According to r²SCAN, a pair made of an indium-on-gallium substitution and interstitial fluorine in wurtzite GaN (space group No. 186) (charge state -1) has a net Bader charge of one gallium atom located 3.2 Å from the centre of the defect of 1.69 e, a mean Bader charge per atom for 2 N atoms lying 3.5 Å from the defect center of -1.62 e and a net Bader charge of one gallium atom located 3.9 Å from the centre of the defect of 1.61 e.

According to r²SCAN, S on As's site next to a vacancy of Ga in zinc-blende GaAs (space group F-43m) (charge -2, atom: Ga with 1 S at 2.37 Å and 3 As at 2.45 to 2.46 Å, 2.4 Å from the defect) has a QTAIM atomic charge of Ga in the ground state of 0.78 e and a Ga Bader charge variation ΔQ with respect to the perfect lattice of 0.11 e.

At the r2SCAN on r2SCAN+rVV10 geometries level, a Ga atom (in C4H10Ga; bonded to 2 C, and to 2 O of the surface) of the adsorbed product of the step O-H* + GaEt3 → O-GaEt2* + C2H6 on hydroxylated monoclinic HfO2(-111) surface (2.3 terminal OH/nm², 2.3 bridging OH/nm²) (coverage = 0.76/nm2) (remark: the product may have lower forms) shows an atoms-in-molecules (AIM) charge on Ga in the ground state of 1.48 e, a Bader charge on core-ionised Ga, counting the hole's positive charge of 1.79 e and a screening electrons gained by the adsorbate with the core hole (Bader count, which overstates charge transfer) of 0.25.

According to r²SCAN, a gallium-on-carbon substitution in Ti2AlC (space group No. 194) has a Bader charge on Ga of -1.32 e, an atomic magnetic moment of gallium of 0 μ_B, a relaxation volume of 16.7 Å^3 and a closest Ga-Ti contact of 2.35 Å.

According to r²SCAN, gallium diffusing by the vacancy mechanism in RuTi (space group No. 221) (substitutional on the Ti site, paired with V_Ti) has a QTAIM charge of Ga in the ground-state configuration of 0.25 e, a Ga magnetic moment in the lowest-energy configuration of 0 μ_B, a defect-induced volume change upon relaxation, lowest-energy state of -8.2 Å^3, a nearest gallium-ruthenium separation in the lowest-energy state of 2.67 Å and a nearest gallium-titanium separation in the lowest-energy state of 3.00 Å.

According to r2SCAN on r2SCAN+rVV10 geometries, a surface Ga atom (bonded to 4 O; 0.7 Å below the adsorbate-free surface's top heavy atom) beside reacted H2S (split into SH (on Ga) and H (on O)) on bare (010) face of beta-Ga2O3 (coverage = 0.73/nm2) (remark: the surface is metastable, as it has a lower form; other products may be lower) has an atoms-in-molecules (AIM) charge on Ga in the ground state of 1.87 e and a Bader charge on core-ionised Ga, counting the hole's positive charge of 2.23 e.

At the r²SCAN level, gallium diffusing by the vacancy mechanism in NiSi2 (space group No. 225) (substitutional on the Si site, paired with V_Si) shows a QTAIM charge of Ga in the ground-state configuration of 0.50 e, a Ga magnetic moment in the lowest-energy configuration of 0 μ_B, a defect-induced volume change upon relaxation, lowest-energy state of -8.1 Å^3, a nearest gallium-nickel separation in the lowest-energy state of 2.39 Å and a nearest gallium-silicon separation in the lowest-energy state of 2.69 Å.

At the r²SCAN level, GaP (space group No. 186) (B4 structure) shows a net Bader charge of Ga on the site with 4 P nearest neighbors of 0.91 e and a net Bader charge of P on the site with 4 Ga nearest neighbors of -0.91 e.